| crystal | symmetry | method | result | experiment |
|---|---|---|---|---|
| Ca2Au3In5 | Cmc2_1, No. 36 | r2SCAN+rVV10 | magnetic moment 0.00 μB/atom | - |
| Ba2Cu2ThSe5 | C2/m, No. 12 | r2SCAN+rVV10 | formation energy -1.68 eV/atom | - |
| AuGeAs | C2, No. 5 | HSE06 hybrid DFT | least vertical distance from the electrons' band to the next, near its edge, in HSE06, up to 5 eV 0.46 eV | - |
| Ag3GeTe4 (213) surface | I-42m, No. 121 | r2SCAN+rVV10 | surface energy 0.47 J/m2 | - |
| La3InTe6 | Cmc2_1, No. 36 | strained cells' levels (r2SCAN, without spin-orbit coupling) | electrons' deformation potential 1.4 eV | - |
| Cu2In2Te3S | C2, No. 5 | r2SCAN+rVV10 | density 5.86 g/cm³; energy above competing phases 20 meV/atom; cohesive energy 3.41 eV/atom | - |
| C15 LaMg2 | - | r2SCAN meta-GGA | density 3.67 g/cm³; energy above competing phases -7 meV/atom; cohesive energy 2.60 eV/atom; states at Fermi level 0.74 per eV per atom | density = 3.677 g/cm³ |
| double perovskite LiBa2ReO6 (111) surface | - | r2SCAN+rVV10 | ionization potential 4.81 eV | - |
| Sc2CoIn | P4/mmm | DFT (PBEsol) | shear modulus 41 GPa; Young's modulus 107 GPa | - |
| stillwellite-type BaBPO5 | - | PBE0 | magnetic moment 0.00 μB/atom | - |
| La6ZnSi2 | Immm | r2SCAN with the coupling to phonons | Sommerfeld coefficient γ in r2SCAN, with any correction for spin-orbit coupling 21.26 mJ/(mol K²) | - |
| Ruddlesden–Popper Sr3Ti2O7 | I4/mmm | HSE06 hybrid DFT | lattice thermal conductivity along a at 300 K by the Boltzmann equation in HSE06 5.34 W/(m K); lattice thermal conductivity along b at 300 K by the Boltzmann equation in HSE06 5.34 W/(m K); lattice thermal conductivity along c at 300 K by the Boltzmann equation in HSE06 2.62 W/(m K); free path beyond which half of the heat is carried at 300 K by the Boltzmann equation in HSE06 2.7 nm; mean lattice thermal conductivity with one isotope of each element at 300 K by the Boltzmann equation in HSE06 4.44 W/(m K); share of the heat-carrying phonons' scattering that is by four-phonon collisions at 300 K by the Boltzmann equation in HSE06 15.7 % | - |